Simulation summary

crystal	space group	case	lab value	theory	result
InGa2Al3As6	Cm	-	-	PET-MAD-S 1.6 (machine-learned potential)	formation energy -0.51 eV per atom
ordered CuCl0.5I0.5	P4mm, no. 99	-	-	LDA	hole mass (harmonic mean over directions) 0.565 m_e
ordered W0.5Mo0.5STe	-	isolated sheet, biaxially strained in plane by +2.4%	-	r²SCAN	energy relative to the unstrained cell 14.35 meV/atom; mean in-plane stress, positive in tension 2.889 N/m
rock-salt indium monotelluride	-	-	bulk modulus 69.7 GPa (6-coordinate)	r²SCAN+D3(BJ)-ATM+SOC	bulk modulus 48 GPa